DFT results

With r²SCAN+rVV10, we obtain for Br5 Ge2 I1 Sr1 in No. 8 an average distance between Br and its 3 nearest neighbours of 2.902 Å and an average distance between I and its 3 nearest neighbours of 3.070 Å.
With r²SCAN, we obtain for Br1 I3 Li1 Mn1 Na1 in No. 1 an average distance between Br and its 3 nearest neighbours of 2.630 Å.
With HSE06+D3, we obtain for Br2 Cl4 Ti3 in No. 1 an average distance between Br and its 3 nearest neighbours of 2.578 Å.
Calculations on Br3 N1 Y2 in No. 12 with r²SCAN yield an average distance between Br and its 3 nearest neighbours of 2.943 Å.
Calculations on ordered CdI0.25Br1.75 in No. 6 with HSE06+D3 yield an average distance between Br and its 3 nearest neighbours of 2.800 Å and an average distance between I and its 3 nearest neighbours of 2.947 Å.
Calculations on C8N4H24BrCl in No. 4 with r²SCAN yield an average distance between Br and its 3 nearest neighbours of 2.382 Å and an average distance between Cl and its 3 nearest neighbours of 2.273 Å.